DFT results

Compound & Space group & Method & Result \\
\hline
Ta2V2Fe3 & P6/mmm & DFT (r2SCAN) & density 11.09 g/cm³; energy above competing phases 39 meV/atom; cohesive energy 5.71 eV/atom \\
V2CH & P3m1 & DFT (r2SCAN) & density 5.49 g/cm³; energy above competing phases -37 meV/atom; cohesive energy 5.35 eV/atom; states at Fermi level 0.45 per eV per atom \\
MoBO4 & I4_1/amd & r2SCAN+U & density 5.33 g/cm³; energy above competing phases 39 meV/atom \\
FeCrO4 & Cmcm & DFT (r2SCAN) & density 4.05 g/cm³; cohesive energy 5.02 eV/atom; states at Fermi level 0.26 per eV per atom \\
LiCrPO4 & Pnma & r2SCAN+U & density 3.43 g/cm³; energy above competing phases 45 meV/atom \\
Heusler Pd2HfAl & Fm-3m & DFT (r2SCAN) & density 10.67 g/cm³; energy above competing phases -2 meV/atom; cohesive energy 5.37 eV/atom; states at Fermi level 0.55 per eV per atom \\
Cs2SnI6 & Fm-3m & DFT (r2SCAN) & density 4.59 g/cm³; energy above competing phases -43 meV/atom; cohesive energy 2.43 eV/atom \\
Ba2CoAs2 & C2/m & r2SCAN+rVV10 & density 5.48 g/cm³; energy above competing phases 111 meV/atom; cohesive energy 4.04 eV/atom \\